DFT results

With DFT-PBE, we obtain for a sheet of Ge4H an ionization potential of 4.4 eV.